Formula  Symmetry  Case  Functional  Seebeck coefficient α for a doping density of 1e+18/cm³ at 900 K [μV/K]  Seebeck coefficient α for a doping density of 1e+19/cm³ at 900 K [μV/K]  Seebeck coefficient α for a doping density of 1e+20/cm³ at 900 K [μV/K]  Seebeck coefficient α for a doping density of 1e+21/cm³ at 900 K [μV/K]
PbGeP2O8  C2/c, no. 15  electrons  HSE06 + spin-orbit coupling  -662  -464  -271  -107
Cu2O (copper oxide)  Fd-3m, no. 227  holes  HSE06 + spin-orbit coupling  747  549  355  187